Calculated properties

pristine monoclinic HfO2(001), Cl atom (bonded to Cl, and to O and Hf of the surface) of intact adsorbed Cl2, areal coverage of 0.95 per square nanometer / r2SCAN ΔSCF on r2SCAN+rVV10 geometries (remark: its lab check passed, but had no case like this; the surface is metastable, as it has a lower form; partly dissociated, with a bond stretched by over 18%; at best metastable, as a reacted form is lower; a bond of the surface opens; less sure, as electrons probably drifted into a level that the hole pulls down) / Cl 2p3/2 binding energy (referenced to the vacuum level of the adsorbate-free surface, calibrated to one measured line): 206.55 eV